DFT results

ordered Hf$_{0.25}$Zr$_{0.75}$N (space group R$\bar{3}$m, rhombohedral), keeping the HfTi$_3$N$_4$ lattice; PBEsol; mean density of states in a window of roughly ±0.2 eV centred on E$_F$ 0.262 states/eV per atom
ordered Zr$_{0.25}$Ti$_{0.75}$N (space group R$\bar{3}$m, rhombohedral), ε$_{biax}$ = +1.6% in the (0001) plane; PBE; mean density of states in a window of roughly ±0.2 eV centred on E$_F$ 0.404 states/eV per atom
CoNi3Ge2Si2 (space group P4mm); PBE+rVV10L; mean density of states in a window of roughly ±0.2 eV centred on E$_F$ 0.222 states/eV per atom
Cu1 Ir1 La2 Sb4 (space group P$\bar{4}$m2, tetragonal); PBE+SOC; mean density of states in a window of roughly ±0.2 eV centred on E$_F$ 0.667 states/eV per atom
cubic Laves phase LaAl$_2$; RPBE; mean density of states in a window of roughly ±0.2 eV centred on E$_F$ 0.629 states/eV per atom
rock salt TiN; PBE; mean density of states in a window of roughly ±0.2 eV centred on E$_F$ 0.427 states/eV per atom; mean Fermi speed 7.000 10⁵ m/s
Ba1 O3 Ta1 (space group Pm$\bar{3}$m, cubic), ε$_{biax}$ = +2% in the (111) plane; r2SCAN+rVV10; mean density of states in a window of roughly ±0.2 eV centred on E$_F$ 0.237 states/eV per atom; E$_{strained}$ − E$_{unstrained}$ 10.04 meV atom⁻¹; average in-plane normal stress (+ tensile, − compressive) 6.084 GPa
MnCoNi6 (space group P4/mmm), +1.6% biaxial strain in the (001) plane, other dimensions held; PBE; mean density of states in a window of roughly ±0.2 eV centred on E$_F$ 1.150 states/eV per atom; spin polarization around the Fermi energy -63.93 %; largest single-site spin moment (m$_{max}$) 3.249 μ_B